1. CoInSn (102) in Pnma, #62: r2SCAN surface formation energy 0.85 J/m²